First-principles data

Q: What does PBEsol give for SrPbHfTiO6 [I-4] (remark: doubtful: the cell and its end members may not have kept one structure)?
A: The mixing enthalpy with respect to I4/m Sr2HfTiO6 and I4/m Pb2HfTiO6 is -0.976 meV per atom.